First-principles data

* reaction Ti(C6H6)2(gas) + 4 SiH2I2(gas) ⟶ TiSi2(solid) + 2 C6H6(gas) + 2 SiI4(gas) + 4 H2(gas): r2SCAN+rVV10//rev-vdW-DF2 (remark: this method missed its lab check, putting depositions too far uphill) electronic energy of reaction -1.70 eV, ΔrG at 200 °C, pi = 1 bar for every gas -3.05 eV, ΔrG at 300 °C, pi = 1 bar for every gas -3.31 eV, ΔrG at 400 °C, pi = 1 bar for every gas -3.58 eV
* reaction 2 Cu(hfac)(cod)(g) → Cu(s) + Cu(hfac)2(g) + 2 cod(g), cod: 1,5-cyclooctadiene, hfac: hexafluoroacetylacetonate: optB88-vdW//rev-vdW-DF2 (remark: this method missed its lab check, putting depositions too far uphill) electronic energy of reaction 1.07 eV, ΔrG at 200 °C, pi = 1 bar for every gas 0.25 eV, ΔrG at 300 °C, pi = 1 bar for every gas 0.09 eV, ΔrG at 400 °C, pi = 1 bar for every gas -0.07 eV
* reaction Cu(acac)2(g) → Cu(s) + 9/2 C(s) + 2 CO2(g) + 7/2 CH4(g), acac: acetylacetonate: RPBE//rev-vdW-DF2 (remark: this method missed its lab check, putting depositions too far uphill) electronic energy of reaction -3.61 eV, ΔrG at 200 °C, pi = 1 bar for every gas -6.57 eV, ΔrG at 300 °C, pi = 1 bar for every gas -7.13 eV, ΔrG at 400 °C, pi = 1 bar for every gas -7.67 eV
* reaction Ru(Me-amd)2(CO)2(g) + HCHO(g) → Ru(s) + 2 C2H2(g) + 4 HCN(g) + 3 CO(g) + 6 H2(g), Me-amd: N,N'-dimethylacetamidinate: optB88-vdW//rev-vdW-DF2 (remark: this method missed its lab check, putting depositions too far uphill) electronic energy of reaction 14.20 eV, ΔrG at 200 °C, pi = 1 bar for every gas 3.61 eV, ΔrG at 300 °C, pi = 1 bar for every gas 1.80 eV, ΔrG at 400 °C, pi = 1 bar for every gas -0.03 eV
* reaction TaI5(g) → TaI5(s): optB88-vdW//rev-vdW-DF2 (remark: this method missed its lab check, putting depositions too far uphill) electronic energy of reaction -1.54 eV, ΔrG at 200 °C, pi = 1 bar for every gas -0.59 eV, ΔrG at 300 °C, pi = 1 bar for every gas -0.40 eV, ΔrG at 400 °C, pi = 1 bar for every gas -0.22 eV
* reaction Co(iPr-amd)2(g) + 5 SiH2Cl2(g) → CoSi2(s) + 3 SiCl2(g) + 6 C2H2(g) + 4 HCN(g) + 12 H2(g) + 4 HCl(g), iPr-amd: N,N'-diisopropylacetamidinate: r2SCAN+rVV10//rev-vdW-DF2 (remark: this method missed its lab check, putting depositions too far uphill) electronic energy of reaction 34.18 eV, ΔrG at 200 °C, pi = 1 bar for every gas 15.33 eV, ΔrG at 300 °C, pi = 1 bar for every gas 12.07 eV, ΔrG at 400 °C, pi = 1 bar for every gas 8.78 eV
* reaction HfI4(g) + 1/2 Si2Cl6(g) + 7/2 H2(g) → HfSi(s) + 3 HCl(g) + 4 HI(g): rev-vdW-DF2 (remark: this method missed its lab check, putting depositions too far uphill) electronic energy of reaction 5.51 eV, ΔrG at 200 °C, pi = 1 bar for every gas 4.01 eV, ΔrG at 300 °C, pi = 1 bar for every gas 3.72 eV, ΔrG at 400 °C, pi = 1 bar for every gas 3.43 eV
* reaction Co(iPr-amd)2(g) → Co(s) + 3/2 HiPr-amd(g) + 1/2 CH3CH(CH3)NCCH2(g) + 1/2 CH3CN(g) + 1/4 C2H4(g), HiPr-amd: N,N'-diisopropylacetamidine, iPr-amd: N,N'-diisopropylacetamidinate: RPBE//rev-vdW-DF2 (remark: this method missed its lab check, putting depositions too far uphill) electronic energy of reaction -0.33 eV, ΔrG at 200 °C, pi = 1 bar for every gas -2.03 eV, ΔrG at 300 °C, pi = 1 bar for every gas -2.36 eV, ΔrG at 400 °C, pi = 1 bar for every gas -2.68 eV
* reaction MoO2I2(g) + 7/3 BH3(g) → Mo(s) + 1/3 BI3(g) + 2 BH2OH(g) + HI(g): rev-vdW-DF2 (remark: this method missed its lab check, putting depositions too far uphill) electronic energy of reaction -2.86 eV, ΔrG at 200 °C, pi = 1 bar for every gas -2.61 eV, ΔrG at 300 °C, pi = 1 bar for every gas -2.60 eV, ΔrG at 400 °C, pi = 1 bar for every gas -2.59 eV
* reaction Rh(Me-amd)(CO)2(g) + 2 H2O(g) → Rh(s) + CH3NC(CH3)NCH2(g) + 2 CO2(g) + 5/2 H2(g), Me-amd: N,N'-dimethylacetamidinate: RPBE//rev-vdW-DF2 (remark: this method missed its lab check, putting depositions too far uphill) electronic energy of reaction 1.01 eV, ΔrG at 200 °C, pi = 1 bar for every gas -0.76 eV, ΔrG at 300 °C, pi = 1 bar for every gas -1.02 eV, ΔrG at 400 °C, pi = 1 bar for every gas -1.29 eV
* the reaction 13 Al(CH3CH(CH2)CH3)3(g) + 9 Cu(P(CH3)3)Cp(g) → Cu9Al4(s) + 9 Al(CH3CH(CH2)CH3)2Cp(g) + 21 CH3C(CH2)CH3(g) + 9 P(CH3)3(g) + 21/2 H2(g): r2SCAN+rVV10//rev-vdW-DF2 (remark: this method missed its lab check, putting depositions too far uphill) electronic energy of reaction 7.45 eV, ΔrG at 200 °C, pi = 1 bar for every gas -14.57 eV, ΔrG at 300 °C, pi = 1 bar for every gas -18.46 eV, ΔrG at 400 °C, pi = 1 bar for every gas -22.36 eV
* conversion of WOCl4(g) + 4/3 NH3(g) to W(s) + 2/3 N2(g) + 1/2 O2(g) + 4 HCl(g): RPBE//rev-vdW-DF2 (remark: this method missed its lab check, putting depositions too far uphill) electronic energy of reaction 4.65 eV, ΔrG at 200 °C, pi = 1 bar for every gas 2.44 eV, ΔrG at 300 °C, pi = 1 bar for every gas 2.06 eV, ΔrG at 400 °C, pi = 1 bar for every gas 1.68 eV